Nb₃W₄ intermetallic in R3, neutral tungsten-on-niobium antisite, 35-atom cell by HSE06 => DOS within ~0.4 eV of EF 0.478 states/eV per atom
ordered MgS₀.₈Se₀.₂(100) slab in I4/mmm, 5.6 Å film by SG4 => ionization potential 3.9 eV
La₃SbO₇ in Cmcm, neutral lanthanum monovacancy (7-fold site), 44-atom cell by HSE06 => calculated largest Eg near the Fermi energy 2.425 eV, calculated HOMO-LUMO gap 1.758 eV, total spin magnetic moment of the cell 3 μB, largest atomic spin magnetic moment 0.894 μB
yttrium carbide YC in C2/m, (010)-oriented surface, 8.7 Å film by r²SCAN => nearest-neighbor distance averaged over all atoms 1.884 Å, separation of the film's two opposite outermost atomic planes 6.908 Å, minimum distance between any two atoms 1.344 Å